Calculated properties

Task: estimate the DFT (r2SCAN) result for FeCo₆Ge (space group P6̄m2, #187).
Answer: volume per atom 11.2 Å3/atom

Task: estimate the AM05 result for Ba₃Al₂In₄ (space group C2/m, #12) (remark: doubtful: it includes the strain energy of another functional's geometry).
Answer: heat of formation -0.41 eV per atom

Q: What does DFT (r2SCAN) give for C₃H₉Br₂IS (space group C2/c, #15)?
A: The calculated E_gap is 2.60 eV.

Q: What does DFT (LDA) give for ZrS₂I₂ (space group P1̄, #2) (biaxially strained by +1.5% in the (001) plane)?
A: The calculated E_gap is 1.10 eV.

Task: estimate the rev-vdW-DF2 result for InAlS₂ (space group Ima2, #46).
Answer: directionally averaged hole effective mass (harmonic mean) 0.577 mₑ and ΔE relative to I4/mcm 47.79 meV atom⁻¹

Task: estimate the DFT (PBEsol) result for BeCaO2 (space group I-42d) (+1.5% biaxial strain in the (001) plane, other dimensions held).
Answer: strong-absorption onset (α = 10 μm⁻¹) 5.515 eV, spectral reflectance at 589 nm 10.96 %, 589 nm refractive index 1.990, imaginary part of the refractive index at 589 nm 0.000, 193 nm refractive index 2.529 and imaginary part of the refractive index at 193 nm 0.784

Task: estimate the r²SCAN+D3(BJ) result for C₁₂H₁₂CrO₆ (space group R3, #146) (remark: without LO-TO splitting).
Answer: ω_max(Γ) 3347 1/cm

Task: estimate the TPSS result for Fe₃Pd₃Pt₂ (space group Pmmm, #47) (lattice fixed to that of Fe₃Pd₃Ni₂).
Answer: net magnetic moment μ 1.28 μB per atom

Task: estimate the DFT (r2SCAN) result for Mn₃N (space group P6₃22, #182).
Answer: lattice parameter a 4.857 angstrom, unit-cell edge length c 4.520 angstrom, calculated density 6.433 g/cc, average distance from each atom to its closest neighbor 1.964 angstrom, minimum first-shell distance around N 1.964 angstrom and maximum first-shell N–neighbour separation r_max 1.964 angstrom

Task: estimate the r²SCAN+D3(BJ) result for Na4SrTe2F2 (space group P4/mmm) (at 1 GPa).
Answer: volume per atom 27.2 Å3/atom

Q: What does hybrid DFT (HSE06) give for ZrPt₂In (space group P4₂/mmc, #131)?
A: The heat of formation is -0.88 eV per atom.

Task: estimate the DFT (PBEsol) result for CrTe2 (space group C2/m) (spins parallel).
Answer: DOS within ~0.4 eV of E_F 0.514 states/eV per atom, near-E_F spin polarization 50.51 % and maximum spin magnetic moment on a single atom 2.639 μ_B

Task: estimate the rVV10 result for C3H7PO2 (space group P-1).
Answer: volume per atom 10.1 Å3/atom

Task: estimate the DFT (r2SCAN) result for Hf₂AuAs₄ (space group P4̄m2, #115) (lattice fixed to that of Hf₂CuAs₄).
Answer: DOS within ~0.2 eV of E_F 0.191 states/eV per atom

Q: What does MACE-MPA-0 (machine-learned potential) give for LaRuAuGa₂ (space group P4/nmm, #129) (remark: doubtful: it relaxed to a cell whose proportions differ from the given one's by over 8%)?
A: The heat of formation is -0.55 eV per atom.

Q: What does PET-OMat-S (machine-learned potential) give for In₂AlP₂Sb (space group P3̄m1, #164)?
A: The c44 is 29.88 GPa, the Voigt-Reuss-Hill Poisson ratio ν_VRH is 0.332, the longitudinal wave velocity of the polycrystalline aggregate is 4.242 km/s, the polycrystalline shear wave velocity is 2.127 km/s and the Debye temperature from elastic wave velocities is 253.8 K.